crystal & symmetry & system & method & D(E) averaged from about 0.2 eV below to about 0.2 eV above E$_F$ [states/eV per atom] \\
\hline
NiSi2 & I4/mcm & (100) surface, 11.0 Å film & PBEsol & 0.312 \\